Computed values

- baddeleyite-type HfO2, Si_Hf-V_O pair, in its lowest form at each charge: r2SCAN (remark: not checked against measurements) lowest principal value of the elastic dipole (positive if it expands the crystal) (charge +2, Fermi level at the valence band top) -15.8 eV, middle principal value of the elastic dipole (positive if it expands the crystal) (charge +2, Fermi level at the valence band top) -5.7 eV, highest principal value of the elastic dipole (positive if it expands the crystal) (charge +2, Fermi level at the valence band top) 10.9 eV